Calculated properties

Formula  System  Functional  Remark  Transition-state Ni–N bond length for the bond being broken [Å]  Absolute value of the transition-state imaginary frequency, frozen slab [cm^-1]  net charge on the adsorbate at the saddle point (Bader partitioning) [e]  ZPE correction to the forward barrier [eV]
reaction Ni(iPr-dad)2* → Ni(iPr-dad)* + iPr-dad* on Ni/Si-terminated NiSi(111) precovered with 1.3 N(CH3)2 per nm²  1.54 nm² cell, iPr-dad: 1,4-diisopropyl-1,4-diazabutadiene  rev-vdW-DF2  the barrier may be too high, as the path starts above the reactants' lowest state; DFT didn't follow the whole path  1.99  33  -0.58  -0.03